First-principles data

* PbSi5C6 (space group Cm): PBEsol E_form 0.1 eV/atom
* CdS₃Zn₂ (space group I-4m2), (100) slab, slab thickness = 5.9 Å: PBE+rVV10L E_vac − E_VBM 5.9 eV
* MoSeTe (space group Cm): r2SCAN+rVV10 hole conductivity effective mass (directional harmonic mean) 1.357 m0
* diamond-cubic germanium, (111) slab, H-passivated thin film, t = 6.7 Å: PBEsol E_vac − E_VBM 4.6 eV